crystal  case  theory  remark  O K-edge absorption onset at a cross section of 0.25 Mb [eV]  O K-edge XAS centroid (528–548 eV) [eV]  1st peak energy in O K-XANES (of 3 peaks) [eV]  absorption peak position E_peak at the O K edge (peak 2 of 3) [eV]  O K-edge absorption peak energy (3rd of 3 peaks) [eV]
InGaZnO₄ (amorphous, low density, 5.53 g/cm³)  O atom (neighbours In at 2.09 Å (which has 5 O), In at 2.21 Å (6 O), In at 2.22 Å (6 O), In at 2.45 Å (6 O)), defect-free, quenched sample 2, 1 eV broadening, energy scale calibrated to ZnO's measured peak  LAK with a full core hole on r2SCAN geometries  such values missed their lab check; a learned potential made the glass  530.96  538.14  533.0  538.3  545.8